When an As atom (bonded to 3 H, and to Zn of the surface) of intact adsorbed AsH3 on bare amorphous InGaZnO4 (coverage 0.86 per nm²) is calculated with HSE06 ΔSCF on r2SCAN+rVV10 geometries (remark: not checked against measurements; one small patch, and a learned potential made the glass), the ΔEB(As 3d5/2) relative to As bound to 3 H in AsH3(g) is 0.83 eV.

We ran r2SCAN on HSE06 geometries on B on Si's site next to Mg on Si's site in α-quartz SiO2 (space group P3221) (charge -2, spin 1/2, about C1 symmetry, nucleus: Si with 4 O at 1.59 to 1.63 Å, 3.09 Å from the atom with the most spin) (remark: the isotropic part lacks core polarization) and found that its isotropic part of the ²⁹Si hyperfine tensor is 2.65 MHz and its axial spin-dipolar term b of the ²⁹Si A-tensor (A∥ = a_iso + 2b) is -0.52 MHz.